Computed values

When Nb on Pb's site in PbZrO3 (space group Pbam) (on the 4h site with 8 O neighbours at a mean 2.73 Å) is calculated with r²SCAN, the Bader charge of the Nb atom (defect charge +3) is 2.83 e, the Bader charge of the Nb atom (defect charge +1) is 2.00 e and the Bader charge of the Nb atom (defect charge -5) is 0.85 e.